intermetallic Ti6Fe2CoIr3 in No. 107 | r²SCAN+rVV10 | density of states within about 0.4 eV of the Fermi level: 0.610 states/eV per atom | spin polarisation near the Fermi level: 35.70 % | largest spin moment on one atom: 1.792 μB
scandium zinc oxide (Sc3ZnO) in No. 221, neutral O vacancy (V_O), 40 atoms/cell | PBEsol | density of states within about 0.4 eV of the Fermi level: 0.582 states/eV per atom
SrMg3Cu8 in P3m1, Mn substituting for Mg (next to 12 Cu and 4 Mg), 1 in 9 | r²SCAN | density of states within about 0.4 eV of the Fermi level: 0.353 states/eV per atom | spin polarisation near the Fermi level: -9.63 % | net spin moment of the cell: 4.45 μB | largest spin moment on one atom: 4.320 μB
tungsten molybdenum vanadium selenide (WMo2VSe8) in No. 25, neutral interstitial H atom (H_i), 24 atoms/cell | rVV10 | density of states within about 0.4 eV of the Fermi level: 0.279 states/eV per atom
intermetallic V6IrAl in No. 200, neutral vanadium vacancy (Vac_V), 32 atoms/cell | LAK | density of states within about 0.4 eV of the Fermi level: 0.859 states/eV per atom
TaMo3Se2S4Te2 in No. 8 | r²SCAN+D3(BJ) | density of states within about 0.4 eV of the Fermi level: 0.288 states/eV per atom | energy of mixing from TaMo3Se6Te2 and TaMo3S6Te2 in the Cm structure: -7.591 meV/atom
intermetallic HfRhNiZn in No. 119, substitutional Mo impurity at the Hf site (Mo_Hf), 1 in every 8 substituted | r²SCAN+SOC | density of states within about 0.4 eV of the Fermi level: 0.413 states/eV per atom
Sc5AsSe5 in C2/m | PBEsol | density of states within about 0.4 eV of the Fermi level: 0.327 states/eV per atom | shear modulus (Hill average): 50.22 GPa | Young's modulus (Hill average): 123.3 GPa | Poisson's ratio (Hill average): 0.227 | longitudinal speed of sound in a polycrystal: 5.348 km/s | transverse speed of sound in a polycrystal: 3.177 km/s
intermetallic Fe4CoPt3 in No. 12 | r²SCAN | density of states within about 0.4 eV of the Fermi level: 0.713 states/eV per atom | spin polarisation near the Fermi level: -66.13 % | largest spin moment on one atom: 3.248 μB
magnesium platinum antimonide (Mg2Pt5Sb) in No. 55 | SG4 | density of states within about 0.4 eV of the Fermi level: 0.363 states/eV per atom
intermetallic Sc3Ru2Ni in No. 123, substitutional Mn impurity at the Ni site (Mn_Ni), 1 in every 4 substituted | HSE06 | density of states within about 0.4 eV of the Fermi level: 0.365 states/eV per atom | spin polarisation near the Fermi level: -4.18 % | net spin moment of the cell: 3.782 μB | largest spin moment on one atom: 4.148 μB
intermetallic La2In in No. 62 | HSE12 | density of states within about 0.4 eV of the Fermi level: 0.777 states/eV per atom